Calculated properties

crystal	space group	system	theory	remark	surface energy [J/m²]	observed
CsNaF2	R-3m	(11-20) surface, 9.5 Å film	DFT-r2SCAN	doubtful: it includes the strain energy of another functional's geometry	0.26	-
(11-20)-oriented rhombohedral Ti4CN3 surface	R-3m	7.5 Å thick film	DFT-PBEsol	-	3.22	-
CoNiSi2	P21	(001) surface, 8.8 Å film	DFT-PBEsol	-	1.52	-
(100)-oriented monoclinic ordered Zr0.5Ti0.5O2 surface	C2/m	10.1 Å thick film	DFT-PBEsol	-	1.18	-
(0001)-oriented A-type Sc2O3 surface	-	11.1 Å thick film	MACE-MPA-0 (machine-learned potential)	-	0.52	-
(0001)-oriented hexagonal Ge surface	P63/mmc	5.0 Å thick film	PET-OMAD-S (machine-learned potential)	-	0.32	Ge (Fd-3m): surface energy = 1.06 J/m² ({111} implied)
galena (PbS)	Fm-3m	(001) slab, 11.8 Å thick film	revPBE	doubtful: it includes the strain energy of another functional's geometry	0.05	-
β-Cu2HgI4	I-42m	(101) surface, 10.8 Å film	DFT-PBEsol	-	0.13	-
GaAlSb2	R3m	(11-20) surface, 6.6 Å film	DFT-PBE	-	0.52	-
(111)-oriented face-centered cubic Zr surface	-	12.9 Å thick film	PET-MAD-S 1.6 (machine-learned potential)	-	1.72	Zr (α (hcp), P63/mmc): mean surface energy = 1.9 J/m²
(11-20)-oriented trigonal InYAl2N4 surface	P3m1	8.5 Å thick film	MACE-MPA-0 (machine-learned potential)	-	0.85	-
(101)-oriented tetragonal AuTl2 surface	I4/mcm	9.1 Å thick film	DFT-PBE	-	0.27	-
HfVSi4	Amm2	(010) surface, 7.1 Å film	MACE-MPA-0 (machine-learned potential)	-	1.77	-
(100)-oriented orthorhombic Pb4SnSeTe4 surface	Imm2	4.6 Å thick film	DFT-PBE	-	0.15	-
(11-20)-oriented hexagonal CrP surface	P63/mmc	6.0 Å thick film	DFT-PBE	doubtful: it includes the strain energy of another functional's geometry	1.95	-
(001)-oriented orthorhombic TiPtSi surface	Pnma	18.3 Å thick film	DFT-PBEsol	-	2.57	-
(11-20)-oriented hexagonal CaHCl surface	P63/mmc	7.7 Å thick film	PET-MAD-S 1.6 (machine-learned potential)	-	0.58	-
FePd	R-3m	(11-20) surface, 9.3 Å film	SevenNet-l3i5 (machine-learned potential)	-	1.44	-
(100)-oriented tetragonal ordered InP0.6Sb0.4 surface	I-4m2	4.3 Å thick film	PBE+D3	doubtful: it includes the strain energy of another functional's geometry	0.55	-
(010)-oriented orthorhombic FeNiB2 surface	Pmn21	5.2 Å thick film	DFT-PBE	doubtful	2.37	-
Ga2AlAs3	Imm2	(010) surface, 18.1 Å film	DFT-r2SCAN	-	0.70	-
(110)-oriented tetragonal Hf2TiC2O surface	I4/mmm	9.1 Å thick film	DFT-PBEsol	-	1.55	-
(111)-oriented Ni surface	-	8.0 Å thick film	AM05	-	2.64	Ni (Fm-3m): mean surface energy = 1.94 J/m² (at melting point, in vacuum, zero creep)
MoCrC2	P-3m1	(10-10) surface, 9.7 Å film	revPBE	doubtful: it includes the strain energy of another functional's geometry	1.97	-
(100)-oriented tetragonal Pt2Si surface	-	9.8 Å thick film	DFT-PBEsol	-	1.83	-
PdSi	P213	(001) surface, 7.2 Å film	DFT-r2SCAN	doubtful: it includes the strain energy of another functional's geometry	0.54	-
(110)-oriented TiN surface	-	4.5 Å thick film	WC	doubtful: it includes the strain energy of another functional's geometry	3.12	-
cuprostibite (Cu2Sb)	-	(100) slab, 8.1 Å thick film	DFT-PBEsol	doubtful: it includes the strain energy of another functional's geometry	1.00	-
(100)-oriented monoclinic ordered Sc0.6Ga0.4N surface	C2/m	9.0 Å thick film	PET-OMAD-S+D3(BJ) (machine-learned potential)	-	3.31	-
HfZrSi2	Pmn21	(100) surface, 5.6 Å film	PW91	doubtful: it includes the strain energy of another functional's geometry	1.84	-
(100)-oriented monoclinic La4Y2O9 surface	C2/m	13.5 Å thick film	DFT-PBE	-	1.26	-
Y3Au2	P4/mbm	(100) surface, 8.0 Å film	DFT (LDA)	doubtful: it includes the strain energy of another functional's geometry	1.37	-